Simulation summary

Compound	Symmetry	Case	Functional	Remark	Result
single-silanol-terminated (101) surface of α-cristobalite SiO₂ with a hydroxyl density of 4.9 nm⁻²	-	etch step (*O)SiF3 + SF4(g) → *OSF3 + SiF4(g) (SF4 breaking the last Si-O back bond; once the site has reacted with 2 HF), periodic slab with a lateral area of 1.63 nm²	rev-vdW-DF2//r2SCAN+rVV10	not checked against measurements; a better way to the gas may need less	desorption energy of the gaseous product 0.19 eV
an isolated pair of neutral H and Na atoms	-	lowest electronic state found, relative to the separate atoms	scalar-relativistic ωB97M-V	not checked against measurements	interaction energy (0.05 Å apart) 2337.9 eV; interaction energy (0.07 Å apart) 1510.1 eV; interaction energy (0.1 Å apart) 919.4 eV; interaction energy (0.125 Å apart) 656.5 eV; interaction energy (0.15 Å apart) 487.6 eV; interaction energy (0.2 Å apart) 288.7 eV
amorphous In-Ga-Zn oxide (In:Ga:Zn = 5:1:3)	-	In atom (bonded to 5 O at 1.99 to 2.30 Å), defect-free, quenched sample 3	r2SCAN with semicore states	such values missed their lab check, which had only other elements; a learned potential made the glass	quadrupole coupling C_Q of ¹¹⁵In 161 MHz
a free-standing (001) film of 6 cation layers cut from antipolar orthorhombic (Pbca) HfO2	-	indexed on a 10.0 × 5.2 × 5.0 Å cell, at -1.5% biaxial strain, bare	r2SCAN+rVV10	not checked against measurements; the k-mesh can miss a band edge	electron affinity (from the bulk band edge, mean of both faces) 2.82 eV
amorphous oxide with a metal composition of In:Ga:Zn = 10:1:1	-	O atom (bonded to 4 In; 3.57 Å from the defect) at an O vacancy holding one H (charge +1; as H on metal; the missing O was bonded to 3 In; nearest metals In at 2.1 Å, In at 2.3 Å, In at 2.4 Å, In at 2.9 Å and Zn at 3.2 Å)	LAK on r2SCAN geometries	such values missed their lab check; a learned potential made the glass	quadrupole coupling C_Q of ¹⁷O 1.42 MHz
amorphous InGaZnO4 of low density (4.75 g/cm³)	-	hydroxyl's O at an O vacancy holding two H (charge +2)	LAK ΔSCF on r2SCAN geometries	a learned potential made the glass; some sites include a lasting rearrangement of the glass	scatter (1σ) of the core-level O 1s binding-energy shift (over 8 sites) 0.28 eV
monoclinic zirconia	P2₁/c	complex formed by a vacancy on the zirconium sublattice and a vacancy on the oxygen sublattice, charge -1, spin 1/2, on the O site with 3 Zr at a mean 2.09 Å, about C1 symmetry, nucleus: Zr with 7 O at 2.04 to 2.28 Å, 4.55 Å from the atom with the most spin	r2SCAN on HSE06 geometries	this charge is never the stable one; the isotropic part is numerically unsure by about 3 MHz; the isotropic part lacks core polarization; in a test radical the isotropic part was over 25% off the all-electron value	isotropic ⁹¹Zr hyperfine coupling a -1.82 MHz
one Rh atom on a free-standing octahedral (1T) ZrS₂ monolayer missing one S atom from the upper face and a nearest S atom from the lower face	-	at its landing site	r2SCAN+rVV10	-	Bader charge of Rh -1.01 e; shortest Rh-Zr distance 2.54 Å
free-standing (111) slab of polar orthorhombic (Pca21) Hf₀.₅Zr₀.₅O₂ with 2 cation layers	-	polarized along c, alternating planes of hafnium and zirconium, F⁻ attached to the positive face and fluorine substituted for oxygen on the negative face, 1 of each per 45 Å²	HSE06 on r2SCAN+rVV10 geometries	not checked against measurements; the k-mesh can miss a band edge	electron affinity (from the bulk band edge, polarization's positive face) 2.88 eV; electron affinity (from the bulk band edge, polarization's negative face) 2.29 eV
amorphous In-Ga oxide (In:Ga = 3:1)	-	O atom (bonded to 2 In and 1 Ga; 2.70 Å from the defect) at an O vacancy holding two H (charge 0; as two H on metals; the missing O was bonded to 2 In and 2 Ga; nearest metals Ga at 2.1 Å, In at 2.1 Å, Ga at 2.2 Å, In at 2.5 Å and Ga at 3.3 Å)	LAK on r2SCAN geometries	such values missed their lab check; a learned potential made the glass	quadrupole coupling C_Q of ¹⁷O 4.18 MHz
gaseous RhHCl	-	name: chlorohydridorhodium	ωB97M-V//ωB97X-D3(BJ)	-	Rh 4d share of the orbital emptied by vertical ionization 60 %; Cl 3p share of the orbital emptied by vertical ionization 39 %; root-mean-square radius of the orbital emptied by vertical ionization 1.5 Å
amorphous oxide with a metal composition of In:Ga:Zn = 3:1:2	-	O atom (bonded to 3 In and 1 Zn; 3.05 Å from the defect) at an O vacancy (charge 0; the missing O was bonded to 3 In; nearest metals In at 1.3 Å, In at 1.9 Å, In at 2.6 Å, In at 3.6 Å and Zn at 3.8 Å)	r2SCAN	not checked against measurements; a learned potential made the glass; with the core hole its sign may differ	initial-state O 1s binding-energy shift (relative to its element's mean in the defect-free film) -0.04 eV; initial-state O 1s binding-energy shift (relative to the same atom without the defect) 0.05 eV
gas-phase reaction BH2(OMe) → BH3 + HCHO	-	-	CCSD(T)//ωB97M-V	not checked against measurements	activation enthalpy at 298 K (one step) 238.6 kJ/mol
hexagonal La2O3	P-3m1	Si on O's site, on the 2d site with 4 La + 3 O neighbours at a mean 2.60 Å	r2SCAN	-	Bader charge of the Si atom (defect charge +6) 3.29 e; Bader charge of the Si atom (defect charge +4) 1.88 e; Bader charge of the Si atom (defect charge 0) -0.48 e; Bader charge of the Si atom (defect charge -2) -1.53 e
cubic Cu (copper)	Fm-3m	Al_Cu–Cl_Cu defect pair, 108-site supercell, 2.94 Å apart, on lattice sites 2.53 Å apart, sharing no host neighbours	PBEsol on rescaled r2SCAN geometries	the same calculation in r2SCAN missed its lab check on indium's pairs in Cu and Ag	binding energy (positive if they attract) -0.091 eV
a-Al₂O₃ with a surface OH coverage of 7.2 per nm²	-	reaction O-H* + Mo(NtBu)2(NMe2)2 → O-Mo(NtBu)2(NMe2)* + HNMe2 (Mo(NtBu)2(NMe2)2 = bis(tert-butylimido)bis(dimethylamido)molybdenum) at a full inhibitor layer of (dimethylamino)trimethylsilane (bound by SiMe3(NMe2) + H* → SiC3H9* + C2H7N; 2.7 per nm²), less one molecule per cell,, 1.11 nm² supercell, gas pressure 10 Pa	transition-state theory on rev-vdW-DF2//r2SCAN+rVV10	not checked against measurements; a surface atom is drawn up, over an unknown barrier; from a constrained structure, not a true saddle; one patch of a glass that a learned potential made; the slab has a lower form; the true top may be higher; with estimated vibrations	log10 of the reverse rate constant in s⁻¹ (250 °C) 8.3